DFT results

According to r²SCAN, Ni4ZnCuAl2 [Cmmm] has a volume of 11.4 Å³/atom.
At the DFT-LDA level, trigonal Cd1 Mg1 S1 Se1 [P3m1, no. 156] (+3% (0001) biaxial strain) shows a volume of 25.9 Å³/atom.